amorphous InGaZnO4 (cooled at 270 K/ps), O atom (bonded to 3 In; 3.90 Å from the defect) at interstitial H (charge -1; as H on metal; nearest metals In at 1.8 Å, In at 2.8 Å, Zn at 3.1 Å, Ga at 3.1 Å and Zn at 3.3 Å); r²SCAN (remark: not checked against measurements; a learned potential made the glass; usually not the lowest form at this charge; without the cell's charged background, about 0.2 eV higher per unit of positive charge; with the core hole its sign may differ); initial-state O 1s binding-energy shift (relative to its element's mean in the defect-free film): -0.40 eV; initial-state O 1s binding-energy shift (relative to the same atom without the defect): -0.38 eV